Simulation summary

DFT-PBEsol gives the Hg-In compound Hg3In (space group Pm-3m) a net magnetization of 0.00 μ_B/atom.
DFT-r2SCAN predicts that strontium bismuth arsenide (SrBiAs) (space group P21/m) has a net magnetization of 0.00 μ_B/atom.
r2SCAN+rVV10 gives K3TaSe4 (space group I-43m) a net magnetization of 0.00 μ_B/atom.
r2SCAN+rVV10 predicts that calcium lutetium bismuth oxide (Ca2LuBiO6) (space group R-3) has a net magnetization of 0.00 μ_B/atom.
DFT-r2SCAN predicts that lithium silver bromide (LiAgBr2) (space group R-3m) has a net magnetization of 0.00 μ_B/atom.
DFT-PBE predicts that PtB (space group P-3m1) has a net magnetization of 0.00 μ_B/atom.
r2SCAN+rVV10 predicts that copper molybdenum sulfide (CuMo3S4) (space group P-1) has a net magnetization of 0.00 μ_B/atom.
r2SCAN+rVV10 predicts that scandium molybdenum oxide (Sc2MoO6) (space group C2) has a net magnetization of 0.00 μ_B/atom.
DFT-r2SCAN gives calcium aluminum silicide (CaAlSi) (space group P63/mmc) a net magnetization of 0.00 μ_B/atom.
r2SCAN+rVV10 gives Mg2P2Se6 (space group P21/c) a net magnetization of 0.00 μ_B/atom.
DFT-r2SCAN gives the Li-La-Al compound Li2LaAl4 (space group R-3m) a net magnetization of 0.00 μ_B/atom.
DFT-r2SCAN gives α-PbSnF4 a net magnetization of 0.00 μ_B/atom.
DFT-PBEsol predicts that LaHoO2Te (space group P4/mmm) (remark: 4f moments left out) has a net magnetization of 0.00 μ_B/atom.
r2SCAN+rVV10 gives mercury cadmium selenide (Hg2CdSe) (space group P4/mmm) a net magnetization of 0.00 μ_B/atom.
BEEF-vdW gives the Ba-Al compound BaAl2 (space group Fd-3m) a net magnetization of 0.00 μ_B/atom.
DFT-r2SCAN gives Zr3Al (space group Pm-3m) a net magnetization of 0.00 μ_B/atom.
DFT-r2SCAN predicts that rock-salt HoN (remark: 4f moments left out) has a net magnetization of 0.00 μ_B/atom. As measured, it has a saturation moment per atom of 4.6 μB (0 K).
r2SCAN+rVV10 predicts that CuMg2IBr4 (space group P21/m) has a net magnetization of 0.00 μ_B/atom.
r2SCAN+rVV10 predicts that Na3AuPo2 (space group R-3c) has a net magnetization of 0.00 μ_B/atom.
DFT-r2SCAN gives the Sr-Ir-Al compound SrIr3Al2 (space group P6/mmm) a net magnetization of 0.00 μ_B/atom.
DFT-PBEsol predicts that scandium aluminum oxide (ScAlO3) (space group R3c) has a net magnetization of 0.00 μ_B/atom.
DFT-HSE06 predicts that potassium tantalum tungsten nitride (KTaWN4) (space group I-4) has a net magnetization of 0.00 μ_B/atom.
r2SCAN+rVV10 predicts that silver aluminum iodide (AgAlI4) (space group Cmcm) has a net magnetization of 0.00 μ_B/atom.
DFT-PBEsol gives Zr3Si2 (space group P4/mbm) a net magnetization of 0.00 μ_B/atom.